Calculated properties

LiTbCu<sub>2</sub>P<sub>2</sub> (C2/m, No. 12) by PBEsol => lattice constant a 6.810 Å, cell length b 3.932 Å, lattice parameter c 6.472 Å
CaNi3Al2 (P6/mmm) by r²SCAN+rVV10 => DOS near E<sub>F</sub> (about ±0.4 eV) 0.418 states/eV per atom
CaFe<sub>2</sub>Si<sub>2</sub> (I4/mmm, No. 139), V<sub>Si</sub><sup>0</sup>, 25-atom supercell, referenced to the pure elements by PBEsol => defect formation enthalpy ΔH<sub>f</sub> 3.19 eV
infinite-layer SrCuO<sub>2</sub>, vanadium atom occupying a Sr lattice site, 1/8 substitution by PBEsol => DOS near E<sub>F</sub> (about ±0.4 eV) 0.233 states/eV per atom, near-E<sub>F</sub> spin polarization 28.92 %, total spin moment m<sub>s</sub> of the cell 1.333 μ_B, max. atomic spin moment m<sub>s</sub> 1.192 μ_B
HfSnPtS<sub>2</sub>Se<sub>4</sub> (Cm, No. 8) by MACE-MPA-0+D3(BJ) (machine-learned potential) => incompressibility 39 GPa
W<sub>2</sub>MoS<sub>6</sub> (Cm, No. 8), 2D form, 2 ML by HSE06@PBE (remark: doubtful) => E<sub>vac</sub> − E<sub>CBM</sub> 3.75 eV
Cs<sub>2</sub>NaAs (P6<sub>3</sub>/mmc, No. 194) by r2SCAN => volume per atom 40.7 Å3/atom
YScAg<sub>4</sub> (Cmmm, No. 65), Sc<sub>Ag</sub><sup>0</sup> (next to 5 Ag, 3 Sc and 2 Y), calculated in a cell of 36 atoms by PBEsol => DOS near E<sub>F</sub> (about ±0.4 eV) 0.548 states/eV per atom